Simulation summary

* Rh3Sn (No. 221): vdW-DF3-opt1 volume 15 Å³/atom
* MnCoNi2Te8 (No. 12): r²SCAN+rVV10 (remark: not the ground state) density 7.326 g/cm³, mean distance to the nearest neighbour 2.565 Å, lattice constant a 11.02 Å, lattice constant b 7.732 Å, lattice constant c 8.631 Å, β of the conventional cell 129.5 °
* HfZrInGa (No. 99): SevenNet-l3i5 (machine-learned potential) (remark: doubtful: it relaxed to a cell whose proportions differ from the given one's by over 8%) shear modulus (Hill average) 20.64 GPa, Young's modulus (Hill average) 57.67 GPa, elastic constant C11 113.7 GPa, elastic constant C12 88.87 GPa, elastic constant C13 83.77 GPa, elastic constant C33 105.7 GPa
* Ba4Tl3InAs4 (No. 8): DFT (r2SCAN) hole mass (harmonic mean over directions) 0.521 m_e
* BaSbP (Cmmm), at 4.5 GPa: DFT (r2SCAN) (remark: doubtful) density of states within about 0.2 eV of the Fermi level 0.254 states/eV per atom
* La2Co2O3S2 (No. 139): DFT (r2SCAN) (remark: not the ground state) density 5.914 g/cm³, mean distance to the nearest neighbour 2.286 Å, lattice constant a 3.983 Å, lattice constant c 17.98 Å, mean distance from the Co site to its 2 nearest neighbours 1.991 Å
* ZrW2S5Se (No. 8), under biaxial strain of +2.25% in the (001) plane: rVV10 lowest optical phonon at the zone centre (negative if imaginary) 53.33 cm⁻¹
* Be4CdTe5 (No. 119), +1.6% strain along [001], no Poisson relaxation: GFN1-xTB (tight binding) energy relative to the unstrained cell 2.199 meV/atom, uniaxial stress, positive in tension 1.848 GPa